Calculated properties

- strontium carbonate (SrCO3) [Ama2]: HISS (remark: doubtful) reciprocal of the direction-averaged inverse hole effective mass 3.793 m_e
- Cu2InAlS2Se2 [C2]: DFT-PBEsol me* 0.09 m_e
- CaSn2Te3 (10-10) [P-3m1], 7.7 Å film: r²SCAN+rVV10 IP 4.92 eV
- LaAu6Si2 [P4/mmm], Vac_Si^0, 36-atom cell: r²SCAN+D4 DOS within ~0.4 eV of EF 0.321 states/eV per atom
- lithium bismuthate (LiBiO3) [R3c], Hf_Bi, 1 in 8: DFT-PBEsol substitutional energy -6.19 eV
- Sn4SSe2Te [P4/mmm]: PET-MAD-S 1.6 (machine-learned potential) volume per atom 28.1 A^3/atom
- Ga3AlP2Sb2 [R3m]: DFT (r2SCAN) unit-cell edge length a 4.106 angstrom, lattice parameter c 40.38 angstrom
- Ti2WMoS8 [Imm2], H_i^0, 24-atom cell, from the pure elements: optPBE-vdW (remark: doubtful: it includes the strain energy of another functional's geometry) defect formation enthalpy ΔHf 0.19 eV